Computed values

DFT (LDA) gives Mg substituting for Al (site 3 of 3) in In2Ga2Al3As7 (Cm) (1 in 9) (remark: doubtful: it includes the strain energy of another functional's geometry) an energy of substitution of 0.55 eV.

SCAN+rVV10 gives niobium at the silicon position in epsilon-FeSi-type nickel monosilicide (site fraction 1/16) (remark: doubtful: it includes the strain energy of another functional's geometry) an energy of substitution of 0.25 eV.

DFT-r2SCAN predicts that zinc at the arsenic position in silver thioarsenate (Pmn2$_{1}$, #31) (site fraction 1/4) has an energy of substitution of 0.87 eV.

DFT-PBEsol predicts that antimony at the bismuth position (next to 4 Se and 2 Te) in Bi$_{3}$TeSe$_{3}$ (P2$_{1}$/m, #11) (site fraction 1/12) has an energy of substitution of 0.22 eV.

DFT-HSE06 gives calcium at the sodium position (site 2 of 3) in PdNa$_{2}$O$_{3}$ (C2/m, #12) (site fraction 1/12) (remark: doubtful: it includes the strain energy of another functional's geometry) an energy of substitution of -2.16 eV.

PET-OMat-S (machine-learned potential) gives zirconium at the yttrium position (site 2 of 2) in Y$_{4}$ZnC$_{2}$Bi (P-6m2, #187) (site fraction 1/16) an energy of substitution of -0.52 eV.

DFT-r2SCAN gives Hf substituting for Lu in LuCuO2 (P63/mmc) (1 in 8) (remark: doubtful) an energy of substitution of 2.14 eV.

HSE06+D3(BJ) gives niobium at the tungsten position (site 1 of 3) in W$_{3}$TaS$_{5}$Se$_{3}$ (P3m1, #156) (site fraction 1/9) an energy of substitution of -1.07 eV.

DFT-r2SCAN gives tungsten at the vanadium position in A15 V$_{3}$As (Pm-3n, #223) (site fraction 1/24) (remark: doubtful) an energy of substitution of 0.89 eV.

r²SCAN+SOC gives S substituting for Se in Y6P3TeSe2 (P-1) (1 in 6) (remark: doubtful: it includes the strain energy of another functional's geometry) an energy of substitution of -0.26 eV.

r²SCAN+D3(BJ) gives platinum at the germanium position in tetragonal germanium dioxide (site fraction 1/8) an energy of substitution of 3.89 eV.

DFT-HSE06 predicts that bismuth at the magnesium position in Pb$_{3}$Mg$_{2}$S$_{5}$ (C2/m, #12) (site fraction 1/6) (remark: doubtful: it includes the strain energy of another functional's geometry) has an energy of substitution of 2.99 eV.

HSE06+D3(BJ) predicts that sulfur at the selenium position (site 3 of 4) in AsSe$_{2}$ (C2/m, #12) (site fraction 1/24) (remark: doubtful: it includes the strain energy of another functional's geometry) has an energy of substitution of -0.05 eV.

DFT-HSE06 predicts that phosphorus at the nitrogen position (site 3 of 3) in Ti$_{6}$CN$_{5}$ (P-3m1, #164) (site fraction 1/20) has an energy of substitution of 4.00 eV.

r²SCAN+SOC gives gallium at the aluminum position in Al$_{4}$RhSrSi$_{2}$ (P4/mmm, #123) (site fraction 1/16) an energy of substitution of 0.32 eV.

DFT-r2SCAN gives silicon at the aluminum position in Al$_{4}$Cu$_{2}$Fe (I4/mmm, #139) (site fraction 1/20) an energy of substitution of 0.14 eV.

PET-OMat-S+D3(BJ) (machine-learned potential) gives antimony at the cadmium position (next to 4 Te) in ordered CdS$_{0.25}$Te$_{0.75}$ (Pmm2, #25) (site fraction 1/16) an energy of substitution of 1.86 eV.

r²SCAN+D3(BJ) predicts that titanium at the aluminum position (site 2 of 3) in Al$_{3}$B$_{5}$P$_{5}$As$_{3}$ (P3m1, #156) (site fraction 1/9) has an energy of substitution of 0.74 eV.

r²SCAN+SOC predicts that germanium at the indium position in InPt$_{2}$MgBa (I-4m2, #119) (site fraction 1/5) has an energy of substitution of 0.10 eV.

r²SCAN+SOC predicts that strontium at the calcium position in Al$_{9}$LaCa$_{2}$ (R-3m, #166) (site fraction 1/8) (remark: doubtful: it includes the strain energy of another functional's geometry) has an energy of substitution of 0.28 eV.

DFT (LDA) predicts that iron at the titanium position in half-Heusler PtTiGe (F-43m, #216) (site fraction 1/8) (remark: doubtful: it includes the strain energy of another functional's geometry) has an energy of substitution of 3.23 eV.

DFT (LDA) predicts that fluorine at the nitrogen position in rock-salt manganese mononitride (Fm-3m, #225) (site fraction 1/16) (remark: not the ground state; doubtful: it includes the strain energy of another functional's geometry) has an energy of substitution of -0.76 eV.

r²SCAN+D3(BJ) gives germanium at the antimony position (5-fold site) in SnIr$_{4}$Sr$_{2}$Sb$_{3}$ (C222, #21) (site fraction 1/9) (remark: doubtful: it includes the strain energy of another functional's geometry) an energy of substitution of -0.05 eV.

MACE-MPA-0 (machine-learned potential) predicts that magnesium at the bismuth position (site 1 of 2) in Bi$_{2}$Sr$_{2}$O$_{5}$ (P2$_{1}$/m, #11) (site fraction 1/8) has an energy of substitution of -0.96 eV.